Sr5Hg2 in C2/c, wavelength: 555, thickness: 200; DFT-PBEsol; lowest plasma energy Ep over electric-field directions: 1.58 eV; plasma frequency anisotropy ωp,mid/ωp,max along the principal axes: 0.92; width of the transparency window above the lowest plasmon: 0.00 eV; R at 555 nm: 63 %; quasi-static Q_LSPR (−ε1/ε2) at 555 nm: 1.01; lightness in CIE L*a*b* colour space: 83
CoB in Pnma, wavelength: 633, thickness: 10; DFT-PBEsol; R at 633 nm: 63 %; quasi-static Q_LSPR (−ε1/ε2) at 633 nm: 0.22; lightness in CIE L*a*b* colour space: 81; CIELAB red–green component: 0.00; b*: 10; chroma C*: 10
rocksalt PbSe, carriers: electrons; HSE06 with spin-orbit coupling where it matters, at 300 K; HSE06 electron DOS mass: 0.15 m_e
LaNi2Al3 in P6/mmm, element: Ni; r2SCAN, harmonic; RMS displacement of Ni along one axis at 298 K (r2SCAN): 0.104 Å